We ran a photovoltaic cell's simulation (drift-diffusion, with HSE06's gap and AMSET on r2SCAN's bands) on CsLaCdTe3 (Cmcm) and found that its cell efficiency under the lamp is 6.19 %, its fill factor under the lamp is 82 %, its short-circuit current per watt under the lamp is 61 mA/W and its open-circuit voltage under the lamp is 1.24 V.
When ScGeSe3 (R-3) (light: lamp, lifetime: 1, gap: HSE06, bands: semilocal) is calculated with a photovoltaic cell's simulation (drift-diffusion, with HSE06's gap and AMSET on r2SCAN's bands), the cell efficiency under the lamp is 12.15 %, the open-circuit voltage under the lamp is 0.77 V, the short-circuit current per watt under the lamp is 206 mA/W and the fill factor under the lamp is 77 %.
We ran a photovoltaic cell's simulation (drift-diffusion, with HSE06's gap and AMSET on r2SCAN's bands) on ordered W0.25Mo0.75Se2 (P-6m2) and found that its cell efficiency under the lamp is 13.4 %, its fill factor under the lamp is 68 %, its short-circuit current per watt under the lamp is 446 mA/W and its open-circuit voltage under the lamp is 0.44 V.
We ran a photovoltaic cell's simulation (drift-diffusion, with HSE06's gap and AMSET on r2SCAN's bands) on BeCd4Te5 (Imm2) (light: lamp, lifetime: 1, gap: HSE06, bands: semilocal) and found that its cell efficiency under the lamp is 26.7 %, its open-circuit voltage under the lamp is 0.77 V, its short-circuit current per watt under the lamp is 453 mA/W and its fill factor under the lamp is 77 %.
When Cu2CdGeTe2S2 (C2) is calculated with a photovoltaic cell's simulation (drift-diffusion, with HSE06's gap and AMSET on r2SCAN's bands), the cell efficiency under the lamp is 8 %, the fill factor under the lamp is 60 %, the short-circuit current per watt under the lamp is 426 mA/W and the open-circuit voltage under the lamp is 0.31 V.